Calculated properties

W on Ga's site with added H near the interface of amorphous Al2O3 on β-Ga2O3(-201), 2.3 Å into the β-Ga2O3 from interface 1 | r²SCAN (remark: one site in one model; the passivant doesn't stay bonded at the defect; its depth differs with its charge; not checked against measurements) | binding energy (positive if bound) relative to interstitial H 4.3 Å into the β-Ga2O3 (Fermi level at the VBM of β-Ga2O3) -0.01 eV | binding energy (positive if bound) relative to interstitial H 4.3 Å into the β-Ga2O3 (Fermi level at mid-gap of β-Ga2O3) -0.01 eV | binding energy (positive if bound) relative to interstitial H 4.3 Å into the β-Ga2O3 (Fermi level at the CBM of β-Ga2O3) 0.17 eV